First-principles data

At the DFT-r2SCAN level, a neutral vacant titanium site (Va$_{Ti}$) in hexagonal Ti$_2$SiN (No. 194) (32-atom supercell, referenced to the pure elements) shows a defect formation energy of 3.10 eV.
At the DFT-HSE06 level, a neutral vacant phosphorus site (Va$_{P}$) (4-fold site) in tetragonal Ca$_2$ScRh$_7$P$_3$ (No. 119) (26-atom supercell, referenced to the pure elements) (remark: doubtful: it includes the strain energy of another functional's geometry) shows a defect formation energy of 3.34 eV.
At the DFT-HSE06 level, a neutral vacant oxygen site (Va$_{O}$) (site 1 of 4) in orthorhombic RuPb$_3$O$_6$ (No. 36) (40-atom supercell, referenced to the pure elements) (remark: doubtful: it includes the strain energy of another functional's geometry) shows a defect formation energy of 1.11 eV.
At the DFT (LDA) level, neutral antisite aluminum on the arsenic sublattice (Al$_{As}$) (next to 1 Al and 3 In) in orthorhombic In$_4$Al$_3$As$_7$ (No. 44) (28-atom supercell, referenced to the pure elements) (remark: doubtful: it includes the strain energy of another functional's geometry) shows a defect formation energy of 2.39 eV.
At the DFT-r2SCAN level, neutral antisite zirconium on the hafnium sublattice (Zr$_{Hf}$) in tetragonal HfZrO$_4$ (No. 109) (24-atom supercell, referenced to the pure elements) shows a defect formation energy of 0.10 eV.
According to DFT (LDA), a neutral vacant tellurium site (Va$_{Te}$) (site 2 of 6) in triclinic HgZnTe$_2$ (No. 1) (24-atom supercell, referenced to the pure elements) (remark: doubtful: it includes the strain energy of another functional's geometry) has a defect formation energy of 2.11 eV.
At the N12 level, a neutral vacant zirconium site (Va$_{Zr}$) in cubic ZrTa$_2$ (No. 227) (tantalum-rich, 24 atoms/cell) (remark: doubtful: it includes the strain energy of another functional's geometry) shows a defect formation energy of 5.14 eV.
At the MS-B86bl level, neutral antisite titanium on the indium sublattice (Ti$_{In}$) in cubic Ti$_3$In (No. 221) (indium-rich, 32 atoms/cell) (remark: doubtful: it includes the strain energy of another functional's geometry) shows a defect formation energy of 1.11 eV.
At the DFT-r2SCAN level, neutral antisite iron on the iridium sublattice (Fe$_{Ir}$) in tetragonal NbFeIr$_2$ (No. 123) (32-atom supercell, referenced to the pure elements) shows a defect formation energy of 1.01 eV.
According to DFT-PBEsol, a neutral Si-on-Co antisite (5-fold site) in Zr2Co3Si5 (C2/c) (40-atom cell, from the pure elements) has a defect formation energy of 2.89 eV.
According to DFT-PBEsol, neutral antisite indium on the arsenic sublattice (In$_{As}$) (site 2 of 3) in monoclinic InGa$_7$P$_5$As$_3$ (No. 8) (32-atom supercell, referenced to the pure elements) (remark: doubtful) has a defect formation energy of 2.15 eV.
According to DFT-HSE06, a neutral Al-on-As antisite (next to 3 Al and 1 In) in InAl3As3Sb (Amm2) (32-atom cell, from the pure elements) (remark: doubtful: it includes the strain energy of another functional's geometry) has a defect formation energy of 3.49 eV.
At the DFT-r2SCAN level, neutral antisite silicon on the palladium sublattice (Si$_{Pd}$) (site 1 of 3) in tetragonal Sr$_2$MgPd$_4$Si$_3$ (No. 115) (40-atom supercell, referenced to the pure elements) shows a defect formation energy of 0.93 eV.
At the DFT-HSE06 level, a neutral vacant vanadium site (Va$_{V}$) (6-fold site) in C14 TaV$_2$ (tantalum-rich, 36 atoms/cell) (remark: doubtful: it includes the strain energy of another functional's geometry) shows a defect formation energy of 2.95 eV.
At the r2SCAN+rVV10 level, a neutral O interstitial in Ni2B (Pnma) (24-atom cell, Ni-rich) (remark: doubtful: it includes the strain energy of another functional's geometry) shows a defect formation energy of 0.64 eV.
According to DFT-PBEsol, a neutral vacant titanium site (Va$_{Ti}$) in orthorhombic TiSnS$_4$ (No. 17) (24-atom supercell, referenced to the pure elements) has a defect formation energy of 5.20 eV.
At the PET-OMat-S (machine-learned potential) level, a neutral vacant tantalum site (Va$_{Ta}$) in hexagonal Ta$_2$VFe$_3$ (No. 194) (36-atom supercell, referenced to the pure elements) shows a defect formation energy of 3.18 eV.
At the r2SCAN+rVV10 level, a neutral Tl-on-Y antisite in MgYHgTl (F-43m) (32-atom cell, from the pure elements) (remark: doubtful) shows a defect formation energy of 2.12 eV.
According to DFT-HSE06, a neutral vacant beryllium site (Va$_{Be}$) in tetragonal BeZnTe$_2$ (No. 115) (32-atom supercell, referenced to the pure elements) (remark: doubtful: it includes the strain energy of another functional's geometry) has a defect formation energy of 2.79 eV.
According to MS1, a neutral C vacancy in Sc4GaC2Sb (P-6m2) (32-atom cell, from the pure elements) (remark: doubtful: it includes the strain energy of another functional's geometry) has a defect formation energy of 1.56 eV.
According to r2SCAN+SOC, a neutral Sr vacancy in SrRuGe3 (P63/mmc) (30-atom cell, from the pure elements) (remark: doubtful: it includes the strain energy of another functional's geometry) has a defect formation energy of 3.02 eV.
According to DFT-r2SCAN, a neutral vacant fluorine site (Va$_{F}$) (site 4 of 6) in triclinic K$_2$AsHF$_6$ (No. 1) (30-atom supercell, referenced to the pure elements) has a defect formation energy of 5.38 eV.
At the r2SCAN+D3(BJ) level, a neutral S interstitial in TaNbMo2S8 (Pmm2) (24-atom cell, from the pure elements) shows a defect formation energy of 2.03 eV.
According to PET-OMat-S (machine-learned potential), a neutral Zn vacancy (site 4 of 4) in YSc3Zn8 (P3m1) (36-atom cell, from the pure elements) has a defect formation energy of 1.30 eV.
At the SevenNet-l3i5 (machine-learned potential) level, neutral antisite titanium on the molybdenum sublattice (Ti$_{Mo}$) (4-fold site) in monoclinic Ti$_5$Mo$_5$Ge$_3$Si$_3$ (No. 8) (32-atom supercell, referenced to the pure elements) shows a defect formation energy of -0.63 eV.
According to DFT-PBEsol, the neutral boron interstitial (B$_{i}$) in trigonal Ba$_6$GaSb$_2$ (No. 157) (27-atom supercell, referenced to the pure elements) has a defect formation energy of 1.04 eV.
At the DFT-PBEsol level, neutral antisite scandium on the niobium sublattice (Sc$_{Nb}$) in tetragonal Sc$_2$NbZn (No. 123) (32-atom supercell, referenced to the pure elements) shows a defect formation energy of -0.25 eV.
At the vdW-DF2 level, the neutral carbon interstitial (C$_{i}$) in orthorhombic RuPt$_4$NiGe$_4$ (No. 38) (30-atom supercell, referenced to the pure elements) (remark: doubtful: it includes the strain energy of another functional's geometry) shows a defect formation energy of 2.44 eV.
According to DFT (LDA), a neutral vacant antimony site (Va$_{Sb}$) in hexagonal CaCuSb (No. 194) (24-atom supercell, referenced to the pure elements) (remark: doubtful: it includes the strain energy of another functional's geometry) has a defect formation energy of 3.78 eV.
According to DFT-HSE06, a neutral native oxygen interstitial (O$_{i}$) in cubic Ca$_6$GeO$_8$ (No. 225) (30-atom supercell, referenced to the pure elements) (remark: doubtful: it includes the strain energy of another functional's geometry) has a defect formation energy of 0.64 eV.
According to GAM, the neutral hydrogen interstitial (H$_{i}$) in rhombohedral SrCeN$_2$ (No. 166) (28-atom supercell, referenced to the pure elements) (remark: doubtful: it includes the strain energy of another functional's geometry) has a defect formation energy of 0.11 eV.
According to DFT-r2SCAN, a neutral vacant scandium site (Va$_{Sc}$) in tetragonal ScRhAu$_2$ (No. 123) (32-atom supercell, referenced to the pure elements) has a defect formation energy of 3.87 eV.